Calculated properties

Ti4CAs2 (Pbam) by DFT (r2SCAN) → E_form -0.99 eV/atom
CoIr7 (Fm-3m), Mössbauer hyperfine parameters of 193Ir by DFT (r2SCAN) → average Mössbauer isomer shift (IS) referenced to iridium metal 0.22 mm/s
CsV5Se8 (C2/m) by DFT (r2SCAN) → net magnetic moment μ 0.71 μB/atom
HfPt4Zn2In (P4/mmm) by DFT (r2SCAN) → ωp 5.80 eV, rms Fermi velocity ⟨v_F²⟩^(1/2) 9.01 ×10⁵ m/s, figure of merit ρ0λ 13.5 ×10⁻¹⁶ Ω m², min. plasma freq. 1.91 eV, maximum Drude plasma frequency 6.97 eV, resistivity–mean free path product along the best axis 9.39 ×10⁻¹⁶ Ω m²
Ba4Fe2PtO10 (Cmce) by r2SCAN+U → average electron effective mass 5.10 m_0
Ti2Pt3Cu2 (C2/m) by DFT (r2SCAN) → dNN(Cu–Cu) 2.48 Å, shortest Ti–Cu distance 2.58 Å, shortest Ti–Pt distance 2.61 Å, shortest Pt–Cu distance 2.63 Å
Ag3IrO4 (P4122) by hybrid DFT (HSE06) → max abs(m) in Ir atomic spheres 0.82 μB, max abs(m) in O atomic spheres 0.17 μB
Ba7ZnBi2O2 (I4/mmm) by r2SCAN+rVV10 → mean Bader effective charge QB of Ba 1.20 e, mean Bader effective charge QB of Zn -1.73 e, mean Bader effective charge QB of Bi -1.86 e, mean Bader effective charge QB of O -1.49 e